Compound, Theory, Remark, Result
Rh(111) on Sc₂Si₂O₇(111) (thortveitite type), r2SCAN+rVV10 with HSE06 band edges, -, n-SBH 2.79 eV
cubic FeCo(110)/rhombohedral BaTiO₃(112̄0) interface, r2SCAN+rVV10, -, minimum interfacial distance 2.06 angstrom; interface dipole 1.42 eV
rhombohedral SrZrN₂(101̄4)/rhombohedral B(011̄2) heterojunction, r2SCAN+rVV10 with HSE06 band edges, -, valence band offset of SrZrN₂ with respect to B -0.87 eV; conduction band offset of SrZrN₂ with respect to B -1.77 eV
"junction between GaSb and Al₀.₆₂₅Ga₀.₃₇₅As₀.₀₆₂₅Sb₀.₉₃₇₅, strained to GaSb (110)", HSE06+SOC, -, conduction band offset of Al₀.₆₂₅Ga₀.₃₇₅As₀.₀₆₂₅Sb₀.₉₃₇₅ with respect to GaSb 0.413 eV; valence band offset of GaSb with respect to Al₀.₆₂₅Ga₀.₃₇₅As₀.₀₆₂₅Sb₀.₉₃₇₅ 0.315 eV; calculated Eg(GaSb) 0.593 eV; calculated Eg(Al₀.₆₂₅Ga₀.₃₇₅As₀.₀₆₂₅Sb₀.₉₃₇₅) 1.321 eV
Pm-3m LaPb3(110) on Fm-3m VN(100), r2SCAN+rVV10, -, separation work 1.23 J/m²; minimum interfacial distance 2.46 angstrom; contact potential difference Φ(LaPb₃) − Φ(VN) -0.50 eV
P4/mmm FePd(001) on P63mc GaN(11-20), r2SCAN+rVV10, this method failed a lab check: work of separation, separation work 2.31 J/m²
Ag(111) on BP(110) (zinc blende type), r2SCAN+rVV10 with HSE06 band edges, -, n-SBH 1.26 eV
PtI₂ bilayer, r2SCAN+rVV10, -, interfacial work of separation 0.365 J/m²; interlayer sliding stiffness 26.4 GPa/nm; vdW gap between facing atomic planes 0.489 angstrom
Fm-3m Ba2MgWO6(110) on Imma MgB7(010), r2SCAN+rVV10, -, separation work 1.94 J/m²; minimum interfacial distance 1.47 angstrom; interface dipole -0.59 eV
FeSi-type PdGa(100)/cubic ErSb(100) interface, r2SCAN+rVV10, -, separation work 1.36 J/m²; minimum interfacial distance 2.73 angstrom; contact potential difference Φ(PdGa) − Φ(ErSb) 0.36 eV
Fm-3m Pt(100) on Fmmm Cs2P3(111), r2SCAN+rVV10 with HSE06 band edges, this method failed a lab check: a barrier's change between two metals on one substrate, n-SBH 0.33 eV; p-SBH 1.06 eV
"junction between CaSnO₃ and SrSnO₃, strained to CaSnO₃ (001)", a dielectric-dependent hybrid+SOC, -, valence band offset of CaSnO₃ with respect to SrSnO₃ -0.010 eV; calculated Eg(CaSnO₃) 4.986 eV; calculated Eg(SrSnO₃) 4.523 eV